According to vdW-DF-cx, Cd7Se3Te4 (R3m) (lattice fixed to that of Hg7Se3Te4) has a computed bandgap energy of 0.18 eV.
At the HSE12 level, In3Al2AsSb4 (R3m) (at a pressure of 1 GPa) shows a computed bandgap energy of 0.60 eV.